DFT results

crystal, space group, system, method, result
AlBN2, P3m1, -4.5% biaxial strain in the (0001) plane, GGA-PBEsol, "energy relative to the unstrained cell 68.15 meV/atom; mean in-plane stress, positive in tension -32.15 GPa"
PdAu3, I4/mmm, -0.75% uniaxial strain along [001], PET-OMat-S (machine-learned potential), "energy relative to the unstrained cell 0.092 meV/atom; uniaxial stress, positive in tension -0.227 GPa"
Ga2AlAsSb2, Imm2, -2% biaxial strain in the (001) plane, r²SCAN, "energy relative to the unstrained cell 7.126 meV/atom; mean in-plane stress, positive in tension -2.135 GPa"
Ga4PAs2Sb, Amm2, +2% uniaxial strain along [010], GGA-PBE, "energy relative to the unstrained cell 2.787 meV/atom; uniaxial stress, positive in tension 1.879 GPa"